reaction Ru(cymene)* + O* → Ru* + cyclo[C(CH(CH3)2)CH(O)CHC(CH3)CHCH]* on Ru(0001), cymene: p-cymene by rev-vdW-DF2 (remark: the saddle is only one stage's, and another may be higher; DFT didn't follow the whole path) => Ru-C bond length in the transition state (breaking bond) 2.72 Å, forming C-O bond distance at the TS 1.46 Å, ν_imag of the transition state (magnitude, slab frozen) 74 cm-1, q_ads(TS), net Bader charge -0.82 e, ZPE correction to the forward barrier -0.09 eV